{"formula": "dissociative attachment of a free electron to CBr₂I₂ (gas phase, products CBrI₂⁻ and Br)", "xc": "PBE0-D3(BJ)//ωB97X-D3(BJ)", "remark": "not checked against measurements", "0 K thermochemical threshold energy [eV]": -0.16}
{"formula": "α-aluminum oxide", "case": "Ru interstitial defect (Ruᵢ), net spin 1 μB at charge +1 and 2 μB at charge 0", "xc": "HISS", "remark": "the spin is unsure", "ΔQ in the one-dimensional configuration coordinate diagram (+1/0) [amu^½ Å]": 1.58, "largest atom displacement on changing charge state, +1/0 [Å]": 0.14}
{"formula": "gaseous TiS", "case": "name: titanium monosulfide", "xc": "CCSD(T)//ωB97X-D3(BJ)", "remark": "not checked against measurements; spin-contaminated", "vertical IE [eV]": 7.00, "VEA [eV]": 1.46}
{"formula": "the gas-phase dissociative ionization e⁻ + InH(OH) → In(OH)⁺ + H + 2 e⁻", "xc": "ωB97M-V//ωB97X-D3(BJ)", "remark": "not checked against measurements", "0 K thermochemical threshold energy [eV]": 10.00}
{"formula": "non-crystalline SiCN hydrogenated to 21 at.% H (cell formula Si₄₆N₃₂C₂₆H₂₈)", "case": "reaction Si-C + H2O → Si-OH + H-C of one molecule with one Si-C bond, at one 1.9 Å bond picked as typical, with the attacked Si bonded to 2 N and 2 C, and the leaving C to 2 H and 2 Si at angles of 107°, 110° and 112° to the bond", "xc": "rev-vdW-DF2 on r²SCAN+rVV10 geometries", "remark": "not checked against measurements; the glass is a bond-switching model; other bonds change too; this glass's gap and easiest reactions may be those of defects", "initial-state energy (molecule next to the bond) referenced to the free gas and the bare glass [eV]": 0.90}
{"formula": "non-crystalline SiOCN with 11 atom % H (represented by Si₄₀O₄₀N₁₈C₁₀H₁₄)", "case": "reaction Si-N + HCl → Si-Cl + H-N of one molecule with one Si-N bond, at one 1.72 Å bond picked as typical, with the attacked Si bonded to 2 O and 2 N, and the leaving N to 3 Si at angles of 122° and 127° to the bond", "xc": "transition-state theory on r²SCAN+rVV10", "remark": "not checked against measurements; the glass is a bond-switching model; the attacked bond doesn't fully break; no tunnelling or back reaction", "decadic logarithm of the kinetic prefactor in s⁻¹ with the zero-point vibrational term at 900 °C": 13.0}
{"formula": "gaseous AlH3(NH3)", "case": "name: amminetrihydridoaluminium", "xc": "binary-encounter-Bethe (BEB) theory on Hartree-Fock orbitals with an ωB97M-V threshold", "remark": "not checked against measurements", "electron-impact TICS at 12 eV [Å²]": 0.820, "electron-impact TICS at 15 eV [Å²]": 2.11, "electron-impact TICS at 20 eV [Å²]": 3.92, "electron-impact TICS at 30 eV [Å²]": 6.26, "electron-impact TICS at 50 eV [Å²]": 7.67, "electron-impact TICS at 70 eV [Å²]": 7.70}
{"formula": "MgO", "sg": "Fm-3m", "case": "P on Mg's site, charge +3, no free-carrier scattering, 1e20 defects/cm³", "xc": "r²SCAN + T-matrix and Boltzmann transport", "remark": "this method missed its lab check on dopants that give free carriers; the defect's scattering is probably a little low", "lattice thermal conductivity reduction at 300 K [%]": 22, "Δ(1/κ) at 300 K [m K/kW]": 5.2}
{"formula": "polar orthorhombic (Pca21) ZrO2 with Sr on 3.12% of the cation sites and compensating vacancies on 1.56% of the O sites", "case": "(001) film at -1% biaxial strain, one quasi-random Zr31SrO63 cell, uniform polarization reversal with the polar and spacer layers swapping roles", "xc": "r²SCAN+rVV10", "mean anion–cation relative displacement [Å]": 0.553, "mean effective charge of an anion over its switching displacement [e]": -2.01}
{"formula": "gas-phase dissociation SbPhCl2 → SbPhCl + Cl", "xc": "PBE0-D3(BJ)//ωB97X-D3(BJ)", "remark": "not checked against measurements", "BDE at 0 K [eV]": 3.36}
{"formula": "clean Si(001)-2×1", "case": "reaction Si2Cl6(g) → Si2Cl5* + Cl* (dissociative adsorption; the two halves go to the two atoms of one dimer) at whichever two nearby dimer atoms give the lowest path (bare Si and bare Si), 2.36 nm² cell", "xc": "transition-state theory on HSE06-D3(BJ)//r²SCAN+rVV10", "remark": "r2SCAN+rVV10 missed its lab check on barriers; a lower path may exist", "log10(rate/s⁻¹) per free site from the gas at 1 Torr, 400 °C": 2.9, "log10(rate/s⁻¹) per free site from the gas at 1 Torr, 600 °C": 2.4, "log10(rate/s⁻¹) per free site from the gas at 1 Torr, 800 °C": 2.1, "log10(rate/s⁻¹) per free site from the gas at 1 Torr, 1000 °C": 1.9, "log10 k (s⁻¹) for barrier crossing from the adsorbed state, 400 °C": 8.4, "log10 k (s⁻¹) for barrier crossing from the adsorbed state, 600 °C": 9.3}
{"formula": "WF₆ adsorbed on Mo(110)-(2×1)-O with 0.5 ML O in threefold hollows", "case": "coverage 0.89 per nm², intact", "xc": "rev-vdW-DF2", "shortest W(adsorbate)-O(surface) bond length [Å]": 2.00}